{"formula": "AlCuZn2", "sg": "#166", "xc": "DFT-r2SCAN", "magnetic moment per atom [μB/atom]": 0.00}
{"formula": "AlGe2La2", "sg": "#63", "xc": "DFT-r2SCAN", "density [g/cc]": 5.91, "energy relative to competing phases [meV/atom]": 24, "E_coh [eV/atom]": 4.68, "density of states at the Fermi energy [per eV per atom]": 0.35}
{"formula": "Ruddlesden–Popper antiperovskite Br3Li7O2", "xc": "DFT-r2SCAN", "electronic dielectric permittivity εel (r2SCAN meta-GGA)": 3.28}
{"formula": "Fe2S3V", "sg": "#15", "xc": "DFT-r2SCAN", "formation enthalpy [eV/atom]": -0.72}
{"formula": "Br2OV", "sg": "#71", "xc": "r2SCAN+rVV10", "maximum local moment m_max [Bohr magnetons]": 0.80, "magnetisation μ0M [T]": 0.00, "magnetic energy difference ΔE = E_other − EFM (lowest-energy other order) [meV per magnetic atom]": -1}
{"formula": "UGeAs", "sg": "P4/nmm", "xc": "DFT-r2SCAN", "formation enthalpy [eV/atom]": -0.66}
{"formula": "Ba2Cl6Mg", "sg": "#162", "xc": "r2SCAN0", "mean atomic volume [Å³ per atom]": 30.9}
{"formula": "LuSCl", "sg": "P21/c", "xc": "r2SCAN+rVV10", "magnetic moment per atom [μB/atom]": 0.00}